Calculations on Sr(OH)2 [No. 62] with DFT (r2SCAN) yield a cohesive energy of 4.39 eV atom⁻¹.
Calculations on MnNb2O6 [No. 60] with DFT (r2SCAN) yield a cohesive energy of 6.44 eV atom⁻¹.
Calculations on pyrite FeS2 (r²SCAN-relaxed geometry) with RPA yield a cohesive energy of 3.80 eV atom⁻¹. When it is measured, the cohesive energy is 1152.1 kJ/mol (standard enthalpy of atomisation at 298 K).
With DFT (r2SCAN), we obtain for cubic VN a cohesive energy of 5.95 eV atom⁻¹. In experiments on it, the cohesive energy is 6.25 eV per atom (rock-salt).